clean Mo(110), bis(tert-butylimido)bis(dimethylamido)molybdenum adsorbed on a full inhibitor layer of trimethoxy(propyl)silane (bound by Si(nPr)(OMe)3 → SiC5H13O2* + CH2O* + ½ H2; 2.0 per nm²), supercell area of 1.54 nm² | r2SCAN+rVV10 | shortest distance from the molecule's Mo to an inhibitor's H 3.13 Å | precursor Mo height relative to the top of the undisturbed layer (highest heavy atom) 2.3 Å | Q_Bader(adsorbate) 0.01 e
monoclinic hafnium(IV) oxide in P2₁/c, N substitutional on O paired with a F substitutional on O, charge +1, spin 1/2, on the O site with 3 Hf at a mean 2.08 Å and the O site with 3 Hf at a mean 2.08 Å, about C1 symmetry, nucleus: Hf with 5 O at 2.06 to 2.19 Å, 1 N at 2.10 Å and 1 F at 2.17 Å, 2.1 Å from the atom with the most spin | PBEsol on HSE06 geometries (remark: this charge is never the stable one) | net unpaired spin inside the atomic Voronoi polyhedron 0.013 electrons
atomic C coadsorbed with 3.0 preadsorbed I atoms per nm² on Rh(111), A = 1.01 nm² | rev-vdW-DF2 | minimum bond length from adsorbed-species carbon to surface rhodium 1.89 Å
non-crystalline Al₂O₃ with 7.2 surface OH groups per square nanometer, reaction [C5H9O2]* + MoCl5 → Cl* + [C5H9O2]MoCl4* at a full inhibitor layer of pivalic acid (bound by tBuCOOH + OH* → C5H9O2* + H2O; 3.6 per nm²), 1.11 nm² surface unit cell, gas-phase pressure of 10 Pa | transition-state theory on optB88-vdW//r2SCAN+rVV10 (remark: not checked against measurements; from a constrained structure, not a true saddle; one patch of a glass that a learned potential made; the final products' energy is unknown; the slab has a lower form; with estimated vibrations) | log10 of the site-normalised net rate (s⁻¹) at 250 °C, parallel reactions not considered -32.6 | log10 of the site-normalised net rate (s⁻¹) at 400 °C, parallel reactions not considered -25.9 | log10 of the site-normalised net rate (s⁻¹) at 550 °C, parallel reactions not considered -21.6